We ran OFR2 on Al6Cu3Ir(11-20) (P3m1) (8.3 Å film) (remark: doubtful: it includes the strain energy of another functional's geometry) and found that its surface energy is 1.4 J/m2.
We ran DFT-r2SCAN on Sc5AsTe5(1 0 0) (C2/m) (12.0 Å film) and found that its surface energy is 1.0 J/m2.
We ran DFT-HSE06 on Cu2SiS3(0 1 0) (Fdd2) (11.0 Å film) and found that its surface energy is 0.4 J/m2.
When Al3CuPt4(1 0 0) (Fmmm) (9.9 Å film) is calculated with EAM (force field), the surface energy is 1.9 J/m2.
When ZnLi2SiS4(1 0 0) (I-4) (8.3 Å film) is calculated with PET-OMat-S (machine-learned potential), the surface energy is 0.5 J/m2.
We ran MACE-MPA-0 (machine-learned potential) on Zn2AgPd(1 1 0) (Fm-3m) (6.5 Å film) and found that its surface energy is 0.9 J/m2.
We ran DFT-r2SCAN on GaCaI3(1 1 0) (C2/m) (12.9 Å film) and found that its surface energy is 0.2 J/m2.
When TlLi2AsI6(10-10) (R-3) (8.3 Å film) is calculated with MS2 (remark: doubtful: it includes the strain energy of another functional's geometry), the surface energy is 0.1 J/m2.